Computed values

We ran HSE06 on r²SCAN geometries on a Ga atom (bonded to 5 O; 3.24 Å from the defect) at interstitial H (charge -1; as a hydroxyl; nearest metals Ga at 2.4 Å, Ga at 2.6 Å, Zn at 2.6 Å, Ga at 2.7 Å and Zn at 2.9 Å) in a-Ga-Zn-O (cation ratio Ga:Zn = 5:1) (remark: such values missed their lab check; a learned potential made the glass; metals trap two of the electrons; includes a lasting rearrangement of the glass) and found that its quadrupole coupling C_Q of ⁷¹Ga is -16.4 MHz.
We ran r2SCAN on a Ga atom (neighbours O at 1.82, 1.86 and 1.95 Å; H at 1.59 Å; nearest metal Zn at 2.95 Å; 1.59 Å from the defect) at an O vacancy holding one H (charge -1; as H on metal; the missing O was bonded to 2 Ga and 1 Zn; nearest metals Ga at 1.9 Å, Zn at 2.1 Å, Ga at 2.6 Å, Zn at 3.0 Å and Zn at 3.1 Å) in a-Ga-Zn-O (cation ratio Ga:Zn = 1:1) (remark: such values missed their lab check; a learned potential made the glass; metals trap two of the electrons) and found that its quadrupole coupling C_Q of ⁷¹Ga is 19.7 MHz and its field-gradient asymmetry η is 0.62.
When a Ga atom (bonded to 4 O; 2.53 Å from the defect) at interstitial H (charge -1; as H on metal; nearest metals Ga at 1.6 Å, Ga at 2.0 Å, Ga at 2.5 Å, Ga at 3.1 Å and Zn at 3.4 Å) in a-Ga-Zn-O (cation ratio Ga:Zn = 2:1) is calculated with LAK on r²SCAN geometries (remark: such values missed their lab check; a learned potential made the glass; usually not the lowest form at this charge; the sign means little, as η is near 1), the quadrupole coupling C_Q of ⁷¹Ga is 13.0 MHz.
We ran r2SCAN on a Ga atom (bonded to 5 O; to 4 O without the defect; 2.53 Å from the defect) at interstitial H (charge -1; as a hydroxyl; nearest metals Ga at 2.4 Å, Ga at 2.5 Å, Ga at 2.6 Å, Ga at 2.6 Å and In at 2.8 Å) in a-In-Ga-O (cation ratio In:Ga = 1:2) (remark: such values missed their lab check; a learned potential made the glass; metals trap two of the electrons, and in HSE06 such forms are almost never as stable as charge +1; includes a lasting rearrangement of the glass) and found that its quadrupole coupling C_Q of ⁷¹Ga is -16.9 MHz and its field-gradient asymmetry η is 0.82.
When a Ga atom (neighbours O at 1.81, 1.83, 1.83 and 1.84 Å; nearest metal Ga at 3.10 Å; 2.43 Å from the defect) at interstitial H (charge +1; as a hydroxyl; nearest metals Ga at 2.4 Å, Ga at 2.5 Å, In at 2.6 Å, In at 2.6 Å and In at 2.7 Å) in a-In-Ga-O (cation ratio In:Ga = 1:1) is calculated with r2SCAN (remark: such values missed their lab check; a learned potential made the glass; the sign means little, as η is near 1), the quadrupole coupling C_Q of ⁷¹Ga is -12.4 MHz and the field-gradient asymmetry η is 0.98.
We ran r2SCAN on a Ga atom (bonded to 4 O; 2.67 Å from the defect) at an O vacancy holding one H (charge +1; as H on metal; the missing O was bonded to 1 Ga and 3 Zn; nearest metals Zn at 1.8 Å, Zn at 1.8 Å, Zn at 2.2 Å, Ga at 2.7 Å and Zn at 3.3 Å) in amorphous In-Ga-Zn oxide (In:Ga:Zn = 1:1:2) (remark: such values missed their lab check; a learned potential made the glass) and found that its quadrupole coupling C_Q of ⁷¹Ga is -24.2 MHz and its field-gradient asymmetry η is 0.56.
We ran r²SCAN with semicore states on a Ga atom (bonded to 4 O at 1.80 to 1.88 Å) in a-In-Ga-O (cation ratio In:Ga = 1:5) (defect-free, melt-quenched sample 6) (remark: such values missed their lab check; a learned potential made the glass) and found that its quadrupole coupling C_Q of ⁷¹Ga is -17.0 MHz.
We ran HSE06 on r²SCAN geometries on a Ga atom (bonded to 4 O; 2.35 Å from the defect) at interstitial H (charge -1; as a hydroxyl; nearest metals Ga at 2.3 Å, Ga at 2.4 Å, Ga at 2.6 Å, Ga at 2.7 Å and Ga at 2.8 Å) in amorphous In-Ga-Zn-O (In:Ga:Zn = 1:4:1) (remark: such values missed their lab check; a learned potential made the glass; metals trap two of the electrons, and in HSE06 such forms are almost never as stable as charge +1; includes a lasting rearrangement of the glass) and found that its quadrupole coupling C_Q of ⁷¹Ga is 22.7 MHz.
When a Ga atom (neighbours O at 1.91, 1.91, 1.91 and 2.12 Å; H at 1.67 Å; nearest metal In at 3.13 Å; 1.67 Å from the defect) at an O vacancy holding two H (charge 0; as two H on metals; the missing O was bonded to 1 In and 2 Ga; nearest metals Ga at 1.9 Å, Ga at 2.0 Å, In at 2.5 Å, In at 3.1 Å and In at 3.3 Å) in a-In-Ga-O (cation ratio In:Ga = 2:1) is calculated with r2SCAN (remark: such values missed their lab check; a learned potential made the glass; the sign means little, as η is near 1), the quadrupole coupling C_Q of ⁷¹Ga is -15.3 MHz and the field-gradient asymmetry η is 0.95.
When a Ga atom (with a share of the trapped electrons; neighbours O at 1.91, 1.91 and 1.94 Å; nearest metal Ga at 2.45 Å; 1.66 Å from the defect) at an O vacancy holding one H (charge -1; as H on metal; the missing O was bonded to 3 Ga; nearest metals Ga at 1.5 Å, Ga at 1.7 Å, Ga at 2.0 Å, Ga at 3.1 Å and Ga at 3.3 Å) in amorphous form of Ga2O3 is calculated with HSE06 on r²SCAN geometries (remark: such values missed their lab check; a learned potential made the glass; metals trap two of the electrons), the quadrupole coupling C_Q of ⁷¹Ga is -24.5 MHz and the field-gradient asymmetry η is 0.49.
When a Ga atom (bonded to 4 O; 2.70 Å from the defect) at interstitial H (charge -1; as a hydroxyl; nearest metals Zn at 2.5 Å, Ga at 2.7 Å, In at 2.7 Å, Zn at 2.7 Å and In at 2.9 Å) in amorphous In-Ga-Zn-O (In:Ga:Zn = 3:1:1) is calculated with r2SCAN (remark: such values missed their lab check; a learned potential made the glass; it may ionize in a larger cell; metals trap two of the electrons, and in HSE06 such forms are almost never as stable as charge +1; the sign means little, as η is near 1), the quadrupole coupling C_Q of ⁷¹Ga is -11.4 MHz and the field-gradient asymmetry η is 0.99.
When a Ga atom (bonded to 4 O; 2.83 Å from the defect) at an O vacancy (charge +2; the missing O was bonded to 2 In and 1 Ga; nearest metals In at 1.7 Å, Ga at 2.1 Å, In at 2.5 Å, Ga at 2.8 Å and Zn at 3.0 Å) in amorphous In-Ga-Zn oxide (In:Ga:Zn = 2:3:1) is calculated with HSE06 on r²SCAN geometries (remark: such values missed their lab check; a learned potential made the glass; includes a lasting rearrangement of the glass), the quadrupole coupling C_Q of ⁷¹Ga is 6.2 MHz.
We ran LAK on r²SCAN geometries on a Ga atom (bonded to 3 O; to 4 O without the defect; 1.34 Å from the defect) at an O vacancy with one H 3.6 Å away (charge -1; as H on metal; the missing O was bonded to 1 In, 2 Ga and 1 Zn; the metals nearest to the vacant site are Ga at 1.3 Å, In at 1.7 Å, Zn at 2.7 Å, Ga at 3.1 Å and Zn at 3.3 Å) in amorphous In-Ga-Zn-O (In:Ga:Zn = 2:1:3) (remark: such values missed their lab check; a learned potential made the glass; metals trap two of the electrons, and in HSE06 such forms are almost never as stable as charge +1) and found that its quadrupole coupling C_Q of ⁷¹Ga is 18.3 MHz.
When a Ga atom (bonded to 4 O at 1.79 to 1.91 Å) in amorphous In-Ga-Zn-O (In:Ga:Zn = 3:2:1) (defect-free, melt-quenched sample 7) is calculated with r²SCAN with semicore states (remark: such values missed their lab check; a learned potential made the glass; the sign means little, as η is near 1), the quadrupole coupling C_Q of ⁷¹Ga is 24.7 MHz.
We ran r2SCAN on a Ga atom (bonded to 4 O; 2.53 Å from the defect) at interstitial H (charge +1; as a hydroxyl; nearest metals Ga at 2.4 Å, Ga at 2.5 Å, Ga at 2.5 Å, Zn at 2.6 Å and In at 3.1 Å) in amorphous In-Ga-Zn-O (In:Ga:Zn = 1:3:2) (remark: such values missed their lab check; a learned potential made the glass; the sign means little, as η is near 1) and found that its quadrupole coupling C_Q of ⁷¹Ga is -20.4 MHz and its field-gradient asymmetry η is 0.92.
When a Ga atom (bonded to 4 O; 2.44 Å from the defect) at interstitial H (charge +1; as a hydroxyl; nearest metals Zn at 2.3 Å, Ga at 2.4 Å, Zn at 2.5 Å, Ga at 2.6 Å and Zn at 3.1 Å) in amorphous In-Ga-Zn oxide (In:Ga:Zn = 1:1:4) is calculated with HSE06 on r²SCAN geometries (remark: such values missed their lab check; a learned potential made the glass; includes a lasting rearrangement of the glass), the quadrupole coupling C_Q of ⁷¹Ga is -14.3 MHz.
We ran HSE06 on r²SCAN geometries on a Ga atom (neighbours O at 1.83, 1.84, 1.87 and 1.92 Å; nearest metal In at 3.09 Å; 3.19 Å from the defect) at an O vacancy (charge +2; the missing O was bonded to 1 In, 2 Ga and 1 Zn; nearest metals In at 2.2 Å, Ga at 2.3 Å, Ga at 2.3 Å, Zn at 2.4 Å and Ga at 3.2 Å) in amorphous In-Ga-Zn-O (In:Ga:Zn = 1:2:1) (remark: such values missed their lab check; a learned potential made the glass; includes a lasting rearrangement of the glass; the sign means little, as η is near 1) and found that its quadrupole coupling C_Q of ⁷¹Ga is -15.9 MHz and its field-gradient asymmetry η is 0.99.
We ran r2SCAN on a Ga atom (bonded to 4 O; 3.12 Å from the defect) at an O vacancy holding two H (charge 0; as two H on metals; the missing O was bonded to 1 Ga and 3 Zn; nearest metals Ga at 1.7 Å, Zn at 2.2 Å, Zn at 2.4 Å, Zn at 2.5 Å and Zn at 3.3 Å) in a-Ga-Zn-O (cation ratio Ga:Zn = 1:2) (remark: such values missed their lab check; a learned potential made the glass; includes a lasting rearrangement of the glass) and found that its quadrupole coupling C_Q of ⁷¹Ga is -11.8 MHz and its field-gradient asymmetry η is 0.51.
When a Ga atom (bonded to 5 O; 3.85 Å from the defect) at an O vacancy with one H 2.6 Å away (charge -1; as H on metal; the missing O was bonded to 2 In and 2 Zn; the metals nearest to the vacant site are In at 1.6 Å, In at 2.0 Å, Zn at 2.2 Å, Zn at 2.3 Å and Ga at 3.4 Å) in low-density non-crystalline InGaZnO4 (mass density 5.24 g/cm³) is calculated with r2SCAN (remark: such values missed their lab check; a learned potential made the glass; metals trap two of the electrons, and in HSE06 such forms are almost never as stable as charge +1), the quadrupole coupling C_Q of ⁷¹Ga is -16.8 MHz and the field-gradient asymmetry η is 0.63.